Simulation summary

La2SiBr2 in #164
functional: rev-vdW-DF2
atomic volume: 32.9 Å³/atom

KMgBiI6 in P312, at 3 GPa
functional: rSCAN
calculated minimum direct band gap: 3.036 eV

Pd4Se in #114
functional: r2SCAN meta-GGA
remark: doubtful: it includes the strain energy of another functional's geometry
formation energy from the elements: -0.17 eV/atom

Ni3Zn2Sn in P-3m1
functional: GGA-PBEsol
atomic volume: 12.7 Å³/atom

MgPbSrH6 in #156
functional: SCAN0
strong-absorption edge at α = 10 × 10⁴ cm⁻¹: 4.476 eV
reflectance at 589 nm: 17.11 %
refractive index n (λ = 589 nm): 2.411
imaginary part of the refractive index at 589 nm: 0.000
refractive index n (λ = 193 nm): 2.035
imaginary part of the refractive index at 193 nm: 2.136

Zr4Ni7Ge6 in Im-3m
functional: TPSS
calculated energy band gap: 0.00 eV

C3H5ClN2O in #14
functional: rVV10
formation energy from the elements: -0.27 eV/atom

GaHf2C in #160
functional: GGA-PBEsol
B0: 146 GPa

CoSi2 in #12
functional: HSE06 hybrid DFT
remark: doubtful: it includes the strain energy of another functional's geometry
ΔE (vs. I4/mcm phase): -4.37 meV per atom

MnRb3O4 in #121, at 0.5 GPa
functional: mBEEF
magnetic moment per atom: 0.25 μ_B/atom

Ba2LaSbO6 in P4/mmm, on the lattice of Ba2TlSbO6
functional: r2SCAN meta-GGA
mean NN distance: 2.218 Å
average nearest-neighbor distance at the 4-coordinate La site: 2.099 Å

BiAlCd2O6 in #146
functional: SevenNet-0 (machine-learned potential)
lowest zone-center optical phonon frequency (negative if imaginary): 61.34 cm-1

In5Ni2 in #12
functional: GGA-PBEsol
atomic volume: 20.0 Å³/atom

OsNaCsO4 in #82
functional: SCAN+rVV10
calculated energy band gap: 1.31 eV

Bi2Pb4O in #139
functional: MVS
electronic DOS in a window of about ±0.2 eV centered on the Fermi energy: 0.163 states/eV per atom

AuNaTe2 in #12
functional: GGA-PBEsol
electronic DOS in a window of about ±0.2 eV centered on the Fermi energy: 0.184 states/eV per atom
average band velocity magnitude at EF: 8.374 10⁵ m/s

B2Al5P7 in R3m, at 6 GPa
functional: GGA-PBEsol
conduction-band effective mass: 0.35 m_0

MoTa2Te3S3 in #8
functional: r²SCAN+D3(BJ)
electronic DOS in a window of about ±0.2 eV centered on the Fermi energy: 0.244 states/eV per atom

OsCaN3 in #63
functional: r2SCAN meta-GGA
remark: doubtful
formation energy from the elements: -0.17 eV/atom

Mg6Ni2Ag in P-3m1, on the lattice of Mg6Ir2Ag
functional: MACE-MPA-0 (machine-learned potential)
B0: 63 GPa

BaSr4Mg in Amm2
functional: HSE06 hybrid DFT
calculated energy band gap: 0.00 eV

Ti2AgLi3Cs4Te8 in #5, -2% biaxial strain in the (001) plane
functional: r2SCAN meta-GGA
longest center-to-vertex distance in the Te coordination polyhedron: 2.797 Å
lattice strain perpendicular to the (001) planes: 1.774 %

cubic Laves phase Co2Ta
functional: r²SCAN+rVV10
formation energy from the elements: -0.13 eV/atom

In3Ru in #136, +1.5% biaxial strain in the (110) plane
functional: HSE06 hybrid DFT
calculated energy band gap: 0.55 eV

Cd2Pb4O4BrCl3 in #1, +1.5% biaxial strain in the (010) plane
functional: DFT-LDA
calculated minimum direct band gap: 2.305 eV

Be4NaAs3 in #123
functional: GGA-PBEsol
lowest zone-center optical phonon frequency (negative if imaginary): 62.42 cm-1

Li3ClI2 in Imm2
functional: N12-SX
calculated energy band gap: 5.20 eV

BiTaNa2O6 in #146
functional: DFT-LDA
remark: doubtful: it includes the strain energy of another functional's geometry
formation energy from the elements: -2.24 eV/atom

Au4LaGe3 in #123
functional: GGA-PBEsol
calculated energy band gap: 0.00 eV

CSe2 in Pa-3, at 3 GPa
functional: vdW-DF2
remark: without LO-TO splitting
maximum zone-center phonon frequency (no LO-TO splitting): 1217 cm-1

TiZrSr2N4 in #99
functional: M05-2X
calculated minimum direct band gap: 5.008 eV

SnGe2C3Si2 in P1, +1.2% biaxial strain in the (001) plane
functional: HSE06 hybrid DFT
lattice parameter a: 4.924 Å
b-axis lattice constant: 4.935 Å
unit-cell parameter c: 5.806 Å
volumetric mass density: 5.133 g/cm³
mean NN distance: 2.013 Å
shortest Si–neighbor distance in the first coordination shell: 1.910 Å